According to r2SCAN meta-GGA, an O atom (bonded to 2 In and 1 Ga; 3.35 Å from the defect) at interstitial H (charge -1; as a hydroxyl; nearest metals Zn at 2.6 Å, Ga at 2.7 Å, In at 2.7 Å, Zn at 2.8 Å and Ga at 2.8 Å) in amorphous InGaZnO4 (remark: not checked against measurements; a learned potential made the glass; metals trap two of the electrons, and in HSE06 such forms are almost never as stable as charge +1; without the cell's charged background, about 0.2 eV higher per unit of positive charge; with the core hole its sign may differ) has an O 1s binding energy shift without final-state effects, relative to the O average in the defect-free film of -0.38 eV and an initial-state O 1s core-level binding energy shift relative to the same atom in the defect-free structure of -0.23 eV.